DFT results

hexagonal Ti2Se [P6_3/mmc], cell parameters taken from Hf2Se; HSE06; calculated energy gap 0.00 eV
trigonal Zr2TaRh9 [P-3m1]; PBEsol; polycrystalline P-wave velocity 6.043 km s⁻¹; polycrystalline transverse sound velocity 3.417 km s⁻¹; ΘD (elastic) 462.4 K
orthorhombic In3GaAl2As6 [Pmm2]; r2SCAN; me* 0.06 mₑ
rhombohedral CdPbF6 [R-3]; SevenNet-0 (machine-learned potential) (remark: doubtful: it relaxed to a cell whose proportions differ from the given one's by over 8%; without LO-TO splitting); maximum zone-center phonon frequency (no LO-TO splitting) 503 cm⁻¹